Simulation summary

An O atom (bonded to 4 In; 2.74 Å from the defect) at an O vacancy (charge 0; the missing O was bonded to 3 In; nearest metals In at 2.0 Å, In at 2.1 Å, In at 2.3 Å, In at 2.9 Å and Zn at 3.2 Å) in amorphous In-Ga-Zn oxide (In:Ga:Zn = 10:1:1) was studied in HSE06 on r²SCAN geometries (remark: such values missed their lab check; a learned potential made the glass; it may ionize in a larger cell), where its C_Q(¹⁷O) equals 4.39 MHz.
polar o-ZrO2 with 6.25% of the cations replaced by Pb and 3.12% of the O sites left vacant as compensation (stress-free, one quasi-random Zr30Pb2O62 cell) was studied in DFT-r2SCAN (remark: not checked against measurements), where its K_VRH equals 177 GPa and its G_VRH equals 93 GPa.
The reaction O-H* + BCl3 → O-BCl2* + HCl (first ligand exchange) on amorphous InGaZnO4 with a surface OH density of 6.9 nm⁻² (1.16 nm² cell) was studied in HSE06-D3(BJ)//r²SCAN+rVV10 (remark: one patch of a glass that a learned potential made; other bonds change too), where its computed thin-slab band gap with surface states for the product surface after any gaseous product has desorbed equals 3.01 eV, its E_HOMO (slab, vs. vacuum, after reaction, any gas product removed) equals -6.80 eV and its lowest unoccupied eigenvalue of the final-state slab (E_vac = 0, any gas-phase product removed) equals -3.79 eV.
the gas-phase dissociation B(tBu)Cl2⁻ → BCl2 + tBu⁻ was studied in ωB97M-V//ωB97X-D3(BJ) (remark: not checked against measurements), where its energy of dissociation at 0 K equals 4.45 eV.
Within ωB97M-V//ωB97X-D3(BJ), gaseous CuCl(PF3) (name: chloro(trifluorophosphine)copper) (remark: not checked against measurements) is found to have a first vertical ionization energy of 10.09 eV, an electron affinity at the fixed neutral geometry of 0.16 eV, an adiabatic electron affinity (EA_a) of 0.96 eV and a vertical photodetachment energy of the anion of 3.66 eV.
(Zn, V)-codoped w-AlN with Zn on 33.3% and V on 16.7% of cation sites (stress-free, one quasi-random Al24Zn16V8N48 cell, lowest unconstrained path found for polarization reversal in 48 formula units) was studied in DFT-r2SCAN (remark: not checked against measurements), where its polarisation switching barrier equals 45.4 meV per formula unit.
Ti/Rh(111) (fcc) with one Ti adatom per cell (100 Å² surface cell) was studied in r²SCAN + Boltzmann transport (remark: this method missed its lab check), where its drift-momentum loss fraction 1 − p on electron scattering (specular = 0) equals 0.778, its one surface's contribution to (ρ − ρ0)d in a thick film equals 4.04 μΩ cm nm, its σ_diff per defect equals 14.5 Å² and its excess ρ·t over the clean surface for a normalized defect density of 1 nm⁻² equals 0.75 μΩ cm nm.
Within ωB97M(2)//PBE0-D3(BJ), the gas-phase reaction Zn(iPr-amd)(C2H5) → ZnH(iPr-amd) + C2H4 (iPr-amd: N,N'-diisopropylacetamidinate) (remark: the same calculation in ωB97M-V missed its lab check on main-group barriers) is found to have a ΔH‡_298 (single step) of 191.4 kJ/mol.
Within PBE0-D3(BJ)//ωB97X-D3(BJ), the gas-phase dissociative ionization e⁻ + V(vinyl)Cl3 → VCl3 + C2H3⁺ + 2 e⁻ (remark: not checked against measurements) is found to have a 0 K thermochemical threshold energy of 10.77 eV.
Within r²SCAN+rVV10, the reaction C6H5S* + H* → PhSH at a full inhibitor layer of benzenethiol (bound by PhSH + OH* → C6H5S* + H2O; 4.2 per nm²) on amorphous HfO2 with 6.7 OH/nm² (1.19 nm² cell) (remark: one patch of a glass that a learned potential made) is found to have a Bader charge on the reacting Hf atom in the transition state of 2.56 e, a Bader charge on the reacting O atom in the transition state of -1.31 e, a Bader charge on the reacting H atom in the transition state of 0.38 e and a Bader charge on the reacting S atom in the transition state of -0.35 e.
Mo_Ru at the Σ5(310)[001] STGB in RuAl (CsCl structure) (1.18 solute atoms per nm²) was studied in LAK + Landauer transport (remark: the same calculation in r2SCAN missed its lab check on pure metals' clean boundaries; may not be converged), where its ΔγGB (specific resistance change from the clean GB) equals 0.14 fΩ m², its resistance-area product equals 2.71 fΩ m², its mean electron reflectivity equals 77.9 % and its area-normalized Landauer conductance equals 0.2874 ×10¹⁵ S/m².
An N atom (bonded to 2 C and Hf, and to Ti of the surface; one of 2 alike) of intact adsorbed HfCp(NMe2)3 on bare C54-TiSi2(001) (coverage 0.64 per nm²) was studied in r²SCAN on r²SCAN+rVV10 geometries (remark: the thin slab distorts; the surface is metastable, as it has a lower form; partly dissociated, with a bond stretched by over 18%), where its ground-state Bader charge of N equals -1.30 e, its final-state Bader charge of N, including the core-hole charge equals -1.21 e and its change in adsorbate Bader electron population from the ground state to the core-hole state (overestimates electron transfer) equals 0.56.